DFT results

* baddeleyite-type HfO$_2$, iron at the hafnium position (Fe$_\text{Hf}$), charge 0, spin 2, about C1 symmetry, nucleus: Fe with 6 O at 1.82 to 2.26 Å, part of the defect and with the most spin: PBEsol on HSE06 geometries (remark: the ground state is unsure) Voronoi spin population of the atom 3.294 electrons
* Al(iBu)3 adsorbed on bare Cu(111), coverage 0.67 per nm², intact: rev-vdW-DF2 (remark: the same calculation in r2SCAN+rVV10 missed its lab check) binding energy to the surface (negative if bound) -1.40 eV
* amorphous Al$_2$O$_3$ film on amorphous InGaZnO$_4$, In atom (bonded to 4 O at 2.02 to 2.14 Å; 3.1 Å from the defect's centre; 0.7 Å into the amorphous InGaZnO4 from the interface) at an O vacancy with added N (charge +3; spin moment 2 μB; 2.7 Å into the amorphous InGaZnO4 from the interface) in a stack: HSE06 ΔSCF (remark: atoms' shifts narrowly missed their lab check; one small model of the interface; the mean of any spin-split line; includes a wider rearrangement of the stack; atoms move off their sites) In 3d XPS peak shift toward higher binding energy from the average position inside the amorphous InGaZnO$_4$ before the defect is introduced 1.56 eV
* OH-covered SiO$_2$ (101) surface (α-cristobalite model) with 4.9 (Si-O)3Si-OH groups per nm², etch step (*O)SiF3 + HF(g) → *OH + SiF4(g) (HF breaking the last Si-O back bond; once the site has reacted with 2 HF), 1.63 nm² cell: HSE06-D3(BJ)//r2SCAN+rVV10 (remark: r2SCAN+rVV10 missed its lab check on barriers) barrier height measured from the adsorbed state 1.41 eV, energy of the transition state relative to the isolated reactants 0.76 eV, activation energy of the reverse reaction, measured from the adsorbed products 1.07 eV
* orthorhombic HfO$_2$ (Pbcn, nonpolar) doped with 12.5 cation% Y and 6.25 anion% F, stress-free, one quasi-random Hf28Y4O60F4 cell: PBEsol (remark: not checked against measurements) energy above the polar orthorhombic phase (Pca2_1) 66.1 meV per formula unit
* gas-phase dissociation SiCp⁺ → Si + Cp⁺: ωB97M-V//ωB97X-D3(BJ) (remark: not checked against measurements) ΔE$_{diss}$(0 K) 6.62 eV
* fluorinated β-Ga2O3(010), with 2.9 terminal F and 8.7 bridging F per nm², etch step HBr(g) → Br (on 1 Ga) + H (on 1 O) (HBr splitting its H-Br bond, starting over Ga and O), 1.37 nm² cell: r2SCAN+rVV10 (remark: the surface is metastable, as it has a lower form) scissile Br–H bond length in the transition structure 1.56 Å, lower bound on the magnitude of the TS imaginary frequency 430 cm⁻¹
* amorphous indium-zinc oxide (1:3 In:Zn), O atom (bonded to 1 In and 3 Zn; 2.87 Å from the defect) at an O vacancy (charge +2; the missing O was bonded to 1 In and 3 Zn; nearest metals In at 2.1 Å, Zn at 2.3 Å, Zn at 2.7 Å, Zn at 3.1 Å and Zn at 3.2 Å): HSE06 on r2SCAN geometries (remark: such values missed their lab check; a learned potential made the glass) ¹⁷O C_Q 4.67 MHz
* Al(C$_2$H$_5$)$_2$F* → Al(C$_2$H$_5$)F* + C$_2$H$_5$* on Al/Ir-terminated IrAl(110): rev-vdW-DF2 (remark: this method missed its lab check) transition-state energy relative to the adsorbed reactant 0.15 eV, energy of the activated complex relative to the reactant in the gas phase -2.11 eV
* the reaction HN(CH3)2* → CH3NHCH2* + H* on W(110): harmonic transition-state theory on r2SCAN+rVV10//rev-vdW-DF2 (remark: the same calculation in rev-vdW-DF2 missed its lab check on barriers) lg(k$_{fwd}$/s⁻¹) at 200 °C 7.5, lg(k$_{fwd}$/s⁻¹) at 300 °C 8.3, lg(k$_{fwd}$/s⁻¹) at 400 °C 8.9, log10 of the reverse reaction rate per site in s⁻¹ at unit coverages and 300 °C -0.6, base-10 logarithm of the reactive sticking coefficient at 300 °C 0.0
* clean (0001) surface of ruthenium, reaction [C4H7O]* + Ru(dmbd)(CO)3 → [C4H7O]Ru(dmbd)(CO)2* + CO (Ru(dmbd)(CO)3 = tricarbonyl(2,3-dimethylbutadiene)ruthenium) at a full inhibitor layer of butanal (bound by butanal → C4H7O* + ½ H2; 3.8 per nm²), 1.57 nm² cell: r2SCAN+rVV10 (remark: not checked against measurements; from a constrained structure, not a true saddle; the constraint may raise the top; the products lie above the transition state) apparent barrier (transition state vs. separated reactants) 1.75 eV
* (001)-oriented tetragonal SrTiO$_3$ with a clean TiO$_2$-terminated surface, etch step *TiF2 + HF(g) → *TiF2-F + H (on 1 O) (HF splitting its H-F bond; once the site has reacted with 2 HF), 1.21 nm² cell: ωB97M-V//r2SCAN+rVV10 (remark: not checked against measurements; a barrierless path may exist; a lower path may exist; other bonds change too; the product isn't quite the equation's; the reference surface relaxed to a lower form) backward reaction barrier 1.60 eV